Calculated properties

Formula & Space group & Method & Remark & E_ads(H) from RPBE [eV] & E_ads(N) from RPBE [eV] & Hydrogen adsorption energy minus nitrogen adsorption energy calculated with the RPBE functional [eV] \\
\hline
tetragonal CaFe2P2 (001) surface & I4/mmm & RPBE & relaxed again to a volume 9% larger than its try's & 0.25 & 0.36 & -0.11 \\